RPBE predicts that FeNi4(121) surface in #87 has an adsorption energy of atomic hydrogen at the GGA-RPBE level of -0.43 eV, an OH adsorption energy (RPBE) of -0.07 eV and a RPBE adsorption energy of H relative to that of OH of -0.36 eV. DFT-r2SCAN gives ordered Sr0.5Ca0.5N in #12 a largest site-resolved magnetic moment of 0.27 Bohr magnetons, a magnetization of 0.00 T and a lowest energy among non-FM spin configurations, referenced to FM of -61 meV per magnetic atom. DFT-r2SCAN gives LaAuO3 in #57 a calculated electronic band gap of 2.2 eV. DD-RSH-CAM with spin-orbit coupling predicts that Ra5Ga6O14 in #36 has a calculated lowest direct band-to-band transition energy minus band gap in DD-RSH-CAM of 0.13 eV. r2SCAN (on a learned potential's structures, which DFT didn't relax again where its forces were small, with any size correction from that potential's own relaxations) gives ordered Ba0.8Sr0.2O in #87 an interstitial Cu migration barrier along the lowest-energy path of 0.485 eV. DFT-r2SCAN predicts that SrPt5Si12 in #12 has an atomic volume of 17 Å³/atom. r2SCAN+rVV10 gives KWSbO6 in #46 an E_f of -2.1 eV atom⁻¹. DFT-r2SCAN predicts that WNi6Al in #123 has an E_f of -0.2 eV atom⁻¹. r2SCAN+rVV10 gives ordered Cd0.25Zn0.75S in #215 a crystal elongation from the Wulff construction of 1, a flatness of the Wulff construction of 1, a fractional area of the dominant set of symmetry-equivalent faces on the Wulff polyhedron of 98.1 %, an average surface energy γ_avg of the Wulff particle of 0.65 J/m², an E_f of a 5 nm nanoparticle of -0.802 eV atom⁻¹ and a Wulff shape sphericity Ψ of 0.91. r2SCAN with spin-orbit coupling, ΔSCF scaled to measurement gives La6Ga11TaO28 in #5 (ion: Bi3+, site: La2) an A-band (¹S_0 → ³P_1) absorption energy EA of trivalent bismuth of 4.146 eV. r2SCAN+rVV10 predicts that BaNi2Zn9 in #141 has an atomic volume of 16 Å³/atom. DFT-r2SCAN predicts that Y4BSe3 in R-3m has an E_f of -1.6 eV atom⁻¹. r2SCAN+rVV10 gives RhCd2 in P4/mmm an atomic volume of 20 Å³/atom. the study of a defect (r2SCAN, against HSE06's band edges) gives a Co_i center in M-fergusonite LuNbO4 a ΔHf of the defect at EF = E_VBM + Eg/2 in its most favorable growth limit of 1.41 eV and a ΔEf of the interstitial (EF at mid-gap, μ of the pure element) of 1.41 eV. DFT-r2SCAN predicts that CoGa3 in #136 has a volumetric mass density of 7.28 g cm⁻³, a signed distance to the hull of all other phases (positive above) of -31 meV per atom, an E_coh per atom of 3.50 eV atom⁻¹ and a total DOS at the Fermi energy of 0.20 per eV per atom. RPBE predicts that CsPd5As3(001) surface in #63 has an adsorption energy of atomic hydrogen at the GGA-RPBE level of -0.03 eV, an adsorption energy of atomic oxygen at the GGA-RPBE level of 0.58 eV and a hydrogen adsorption energy minus oxygen adsorption energy calculated with the RPBE functional of -0.61 eV. DFT-r2SCAN predicts that HfTa2N4 in C2/m has a net magnetization of 0.0 μB/atom. DFT-r2SCAN gives SrLu2O4 in Pnma a lowest formation energy of an AB + BA antisite defect pair of 1.93 eV. DFT-r2SCAN gives Ca2Pd3 in #64 a volumetric mass density of 6.28 g cm⁻³, a signed distance to the hull of all other phases (positive above) of 9 meV per atom, an E_coh per atom of 3.98 eV atom⁻¹ and a total DOS at the Fermi energy of 0.25 per eV per atom. DFT-r2SCAN gives a neutral Ga vacancy in Sc3Ga5O12 in Ia-3d (Ga-rich) a formation enthalpy of 7.8 eV. DFT-r2SCAN predicts that hexagonal Laves phase ZrAl2(21-30) surface has an E_vac − EF of 4.0 eV. r2SCAN+U gives orthorhombic NdMnO3 (remark: 4f moments left out) a net magnetization of 0.8 μB/atom. DFT-r2SCAN gives AlB2-type TiB2 in P6/mmm a G of 268 GPa and a Young's modulus E of 599 GPa. In experiments on it, the shear modulus is 249 GPa (ceramic) and the Young's modulus is 560 GPa (ceramic, >95% dense). r2SCAN+rVV10 predicts that Nb5Al in #65 has a crystal elongation from the Wulff construction of 1, a flatness of the Wulff construction of 1.054, a fractional area of the dominant set of symmetry-equivalent faces on the Wulff polyhedron of 31 %, an average surface energy γ_avg of the Wulff particle of 2.52 J/m², an E_f of a 5 nm nanoparticle of 0.220 eV atom⁻¹ and a Wulff shape sphericity Ψ of 0.95.